Ti4ZrN4 (space group I4/m), -4.5% biaxial strain in the (001) plane / rev-vdW-DF2 / theoretical band gap Eg 0.0 eV